DFT results

According to RPBE//r2SCAN+rVV10, the reaction S(g) → S(surface) on clean Al(110) surface after uptake of 2.2 S atoms/nm² (surface unit cell of 0.90 nm²) (remark: r2SCAN+rVV10 missed its lab check) has a cumulative average reaction energy up to this coverage, starting from zero of -4.37 eV.